Simulation summary

r2SCAN+rVV10//rev-vdW-DF2 run on Ni2Si (Pnma), (011) face, outer planes as cut: Ni2/Si2/Si2/Ni2 at depths of 0.0/0.2/1.1/1.2 Å, axes: 5.0 × 3.7 × 7.0 Å (remark: not checked against measurements) finished: work function = 5.0 eV; vs experiment: Ni2Si (Pnma): work function = 4.79 eV (polycrystal)